DFT results

crystal, symmetry, case, theory, remark, result
monoclinic ZrO2, P21/c, "H on O's site, threefold O site, charge +1, no free-carrier scattering, 1e20 defects/cm³, averaged over directions", PBEsol (partly with r2SCAN force constants) + T-matrix and Boltzmann transport, the same calculation in r2SCAN missed its lab check on dopants that give free carriers; the defect's scattering is probably a little low; the host's anharmonic force constants fit less well than usual, phonon thermal conductivity kph at 300 K for a Casimir length of 20 nm 4.91 W m-1 K-1; phonon thermal conductivity kph at 300 K for a Casimir length of 100 nm 7.17 W m-1 K-1; phonon thermal conductivity kph at 300 K for a Casimir length of 1000 nm 9.36 W m-1 K-1
gaseous Ti(C5Me5)(OMe)2⁻, -, "singlet, anion of: dimethoxo(pentamethylcyclopentadienyl)titanium", r2SCAN-D4//ωB97X-D3(BJ), a ground state's spin is unsure; more diffuse functions might bind the anion more; the ion is at best metastable, electronic energy of the triplet state with respect to the singlet state 0.11 eV